Computed values

FeAl4 in Pmmn by r2SCAN => volume per atom 15.1 Å3/atom
ScPtSi in Pnma by r2SCAN => ρλ 17.8 10⁻¹⁶ Ω m², ρ0λ along the optimal transport axis 10.1 10⁻¹⁶ Ω m², resistivity times electron mean free path along the axis where the product is largest 32.7 10⁻¹⁶ Ω m², net transport spin polarization along the majority-spin direction 0.00 %
Zr2Re3Zn in R-3m by the RPA on the bulk modulus (on r2SCAN's orbitals) => random phase approximation (RPA) bulk modulus B 214 GPa
BiHg3TeS3Br in P63mc by r2SCAN+rVV10 => density ρ 7.33 g/cm3, cohesive energy 2.32 eV atom⁻¹
AgCo(SeO3)2 in P21/c by r2SCAN+U => calculated smallest direct band-gap energy Eg,dir 0.52 eV
Sc2Zr5O10Se2S in R3m by r2SCAN+rVV10 => energy relative to competing phases 47 meV per atom
AlCO2N in C2/c by r2SCAN => shear modulus μ 118 GPa, tensile modulus 294 GPa
YAuRu2O6 in Cmcm by r2SCAN => density ρ 7.66 g/cm3, energy relative to competing phases 139 meV per atom, cohesive energy 5.32 eV atom⁻¹, D(EF) 0.05 per eV per atom